DFT results

[DFT-PBEsol] NbVO5 in Cm, (010) surface, 5.6 Å film: electron affinity χ = 4.9 eV
[DFT (LDA)] rock-salt MgTe(0 0 1) surface, film thickness 9.0 Å: electron affinity χ = 4.8 eV
[SCAN] wurtzite AlN in P63mc, (10-10) surface, 10.8 Å film: electron affinity χ = 2.8 eV; vs measured: AlN (wurtzite, P63mc): electron affinity = 1.9 eV (298 K)
[PBE+D4] CdZnTe2 in P3m1, (11-20) surface, 9.0 Å film: electron affinity χ = 3.5 eV
[HSE06@PBE] ordered Bi2S1.5Se1.5 in C2/m, two-dimensional structure, number of layers: 2: electron affinity χ = 5.0 eV
[revPBE] Sn2GeBi3Sb3Se12, two-dimensional structure (remark: doubtful): electron affinity χ = 5.3 eV
[DFT-PBE] ordered Sn0.5Si0.5O2(1 1 0) surface in C222_1, film thickness 15.8 Å: electron affinity χ = 5.7 eV
[DFT-HSE06] GaAlAs2 in R3m, (11-20) surface, 6.0 Å film: electron affinity χ = 4.7 eV
[PBE+D4] ordered Ga0.2Al0.8P(11-20) surface in R3m, film thickness 7.8 Å: electron affinity χ = 4.5 eV
[r²SCAN+rVV10] anti-Ruddlesden–Popper Ca4As2O(1 0 0) surface, film thickness 4.5 Å: electron affinity χ = 2.1 eV
[DFT (LDA)] SnSi2C3(1 0 0) surface in Imm2, film thickness 6.5 Å: electron affinity χ = 4.9 eV
[DFT-PBE] ordered Sc0.5Al0.5N(10-10) surface in R-3m, film thickness 4.3 Å: electron affinity χ = 3.0 eV